Computed values

Calculations on MgFe6P4 (P-6m2, hexagonal) with r2SCAN yield a free-carrier plasma energy without interband screening of 1.62 eV, a lowest plasmon excitation energy of 21.84 eV, a solar absorptance of an opaque sample of 47 %, a light transmittance τv of a 10 nm layer of 25 % and an average interband ε₂ between 800 and 2500 nm of 39.

With r2SCAN+rVV10, we obtain for C11H8BrHgI2N3O (C2/m, monoclinic) an occupation n_2p per N atom of 3.4, an occupied N 2p band center relative to the valence band maximum of -5.05 eV, an occupation n_1s per H atom of 0.6, an occupied H 1s band center relative to the valence band maximum of -6.21 eV, an occupation n_5p per I atom of 5.5 and an occupied I 5p band center relative to the valence band maximum of -1.68 eV.